DFT results

SCC-DFTB (tight binding) run on (0001) 4H-elemental silver surface [P6_3/mmc, no. 194], film 11.7 angstroms in thickness finished: density of states within about 0.2 eV of the Fermi level = 0.360 states/eV per atom
GGA-PBE run on Fe3Sn, (0001)-oriented film, ca. 8 Å thick finished: density of states within about 0.2 eV of the Fermi level = 0.714 states/eV per atom, spin polarisation near the Fermi level = -26.02 %, largest spin moment on one atom = 2.380 μB
GGA-PBEsol run on In2Ga2P3Bi [Cm, no. 8] (remark: doubtful) finished: density of states within about 0.2 eV of the Fermi level = 0.080 states/eV per atom
DFT-LDA run on PdPTe [Cm] finished: density of states within about 0.2 eV of the Fermi level = 0.425 states/eV per atom, mean Fermi velocity = 7.553 10⁵ m/s
GGA-PBEsol run on (010) PtPdSi2 surface [Pmc2_1, no. 26], film 6.0 angstroms in thickness finished: density of states within about 0.2 eV of the Fermi level = 0.519 states/eV per atom
r²SCAN run on (11-20) NbSi3C4 surface [R3m, no. 160], film 4.7 angstroms in thickness finished: density of states within about 0.2 eV of the Fermi level = 0.155 states/eV per atom
GGA-PBE run on indium bismuthide (InBi) [P4/nmm, no. 129] (remark: doubtful) finished: density of states within about 0.2 eV of the Fermi level = 0.270 states/eV per atom
GGA-PBE run on L10 NiFe [P4/mmm], (101) surface, 4.1 Å film finished: density of states within about 0.2 eV of the Fermi level = 1.124 states/eV per atom, spin polarisation near the Fermi level = -69.47 %, largest spin moment on one atom = 2.760 μB